First-principles data

Q: What does HSE06 give for Hf4NbZn5 [P4/mmm]?
A: The computed E_g is 0.00 eV.

Q: What does HSE06 give for Au2SiSb5Se6 [P1] (small pair separation) (remark: doubtful: it includes the strain energy of another functional's geometry)?
A: The pair interaction energy (negative = attractive) is -0.062 eV.

Task: estimate the HSE06 result for LaCo2AsN [Cmcm].
Answer: mean density of states in a window of roughly ±0.2 eV centred on E_F 0.295 states/eV per atom, spin polarisation in the vicinity of the Fermi level -33.89 % and highest spin moment of any atom 1.970 Bohr magnetons

Q: What does HSE06 give for BaSrGe3 [Cmcm]?
A: The mean density of states in a window of roughly ±0.2 eV centred on E_F is 0.453 states/eV per atom.

Q: What does PBEsol give for ordered CdS0.125Te0.875 [Amm2]?
A: The computed largest spacing between adjacent energy levels near the Fermi level is 0.488 eV and the computed energy gap between occupied and unoccupied states is 0.488 eV.

Q: What does revTPSS give for ZrNb5Au2 [P-4m2] (remark: doubtful: it includes the strain energy of another functional's geometry)?
A: The ΔE_f is -0.14 eV/atom.

Task: estimate the HSE06 result for a (001) film of Ag2Cu3Al (about 13 Å thick (on the ordered crystal's own axes), with Pt for the outermost Ag).
Answer: computed E_g 0.00 eV

Q: What does r2SCAN give for the neutral O vacancy (V_O) (1-fold site) in RbKI2O6 [Pm] (vs. pure elements, 30 atoms/cell) (remark: doubtful: two programs disagree under PBEsol)?
A: The formation energy is 1.69 eV.

Q: What does r2SCAN give for La3ScO6 [Amm2]?
A: The computed largest spacing between adjacent energy levels near the Fermi level is 4.095 eV and the computed energy gap between occupied and unoccupied states is 4.095 eV.

Q: What does r2SCAN give for Y4N3 [R-3m]?
A: The length of lattice vector a is 3.488 angstrom, the unit-cell parameter c is 34.59 angstrom, the theoretical density is 5.436 g cm⁻³, the mean nearest-neighbour distance is 2.383 angstrom and the separation of the closest pair of atoms is 2.348 angstrom.

Q: What does r2SCAN give for the neutral Ca vacancy (V_Ca) (6-fold site) in Ca2Zn2As3 [P-1] (supercell of 28 atoms)?
A: The computed largest spacing between adjacent energy levels near the Fermi level is 0.637 eV and the computed energy gap between occupied and unoccupied states is 0.000 eV.

Task: estimate the PBEsol result for a neutral N vacancy (site 8 of 8) in In6GaAlN8 [Pm] (32-atom cell) (remark: doubtful).
Answer: total spin moment per cell 0.001 Bohr magnetons and highest spin moment of any atom 0.000 Bohr magnetons

Q: What does HSE06 give for the (001) La2WN4 surface [Fddd] (9.8 Å thick layer)?
A: The specific surface energy is 0.97 J m-2.

Q: What does HSEsol give for a (100) film of Pd8Au3 (about 8 Å thick ({510} on the underlying cubic axes), with Ni for the outermost Pd)?
A: The net spin moment is 0.28 μ_B/atom.

Q: What does PBEsol give for ZrNi2Sn [P6_3/mmc]?
A: The K_0 is 162 GPa.

Q: What does r2SCAN give for ordered Sn0.6Si0.3Ge0.1 [R3m]?
A: The theoretical density is 4.970 g cm⁻³, the mean nearest-neighbour distance is 2.590 angstrom, the length of lattice vector a is 4.348 angstrom, the unit-cell parameter c is 53.22 angstrom, the mean separation ⟨d⟩ between germanium and its 4 closest neighbors is 2.593 angstrom and the mean separation ⟨d⟩ between silicon and its 4 closest neighbors is 2.615 angstrom.

Task: estimate the r²SCAN+D3(BJ)+SOC result for Hf3SnSe6Te2 [Cm].
Answer: mean density of states in a window of roughly ±0.4 eV centred on E_F 0.164 states/eV per atom

Task: estimate the PBEsol result for the (100) SrO2 surface [Immm] (14.7 Å thick layer).
Answer: electron affinity χ 1.62 eV

Task: estimate the r²SCAN+SOC result for TaNbMoP3 [Amm2].
Answer: mean density of states in a window of roughly ±0.2 eV centred on E_F 0.286 states/eV per atom

Task: estimate the PBEsol result for ordered Ba0.75Sr0.25Po [Pm-3m].
Answer: electron effective mass m* 0.33 m_0

Task: estimate the r2SCAN result for AgAlSiTe2Se2 [C2] (remark: doubtful).
Answer: hole effective mass m_h* harmonically averaged over directions 1.003 m_0

Q: What does PBEsol give for a (100) film of CaIr2GaSi (about 8 Å thick (on the ordered crystal's own axes), with Eu for the outermost Ca)?
A: The vacuum work function is 4.15 eV.

Task: estimate the MACE-MPA-0 (machine-learned potential) result for a Cl substitutional on O (Cl_O) (5-fold site) in Ba4Ir2O9 [P-3m1] (1 out of 18).
Answer: substitution energy E_sub 0.46 eV

Q: What does PBEsol give for a Zn substitutional on Ga (Zn_Ga) in In6Ga2PtO8 [Fm-3m] (1 out of 4)?
A: The total spin moment per cell is 1 Bohr magnetons and the highest spin moment of any atom is 0.036 Bohr magnetons.

Q: What does PET-MAD-S 1.6 (machine-learned potential) give for MgScRhPd [F-43m] (remark: without LO-TO splitting)?
A: The highest Γ-point phonon frequency is 288 1/cm.

Task: estimate the r2SCAN result for Ca2Pd4AgSb3 [P-4m2].
Answer: length of lattice vector a 4.500 angstrom and unit-cell parameter c 10.81 angstrom

Q: What does HSE06 give for VWPd [P4/nmm]?
A: The cell volume per atom is 14.6 Å³/atom.

Task: estimate the HSE06 result for the (100) Ca2CuF8 surface [C2/m] (4.4 Å thick layer).
Answer: highest spin moment of any atom 0.617 Bohr magnetons

Task: estimate the HSE06 result for the (11-20) BaZnSi surface [P6_3/mmc] (6.4 Å thick layer) (remark: doubtful).
Answer: computed E_g 0.23 eV

Q: What does r2SCAN give for La3CdAlS7 [P63]?
A: The length of lattice vector a is 10.28 angstrom and the unit-cell parameter c is 6.165 angstrom.

Q: What does LAK give for the (11-20) InAl4P4As surface [R3m] (5.9 Å thick layer) (remark: doubtful: it includes the strain energy of another functional's geometry)?
A: The specific surface energy is 0.97 J m-2.

Q: What does PET-OMAD-S (machine-learned potential) give for CdSiP2 chalcopyrite?
A: The cell volume per atom is 20.9 Å³/atom.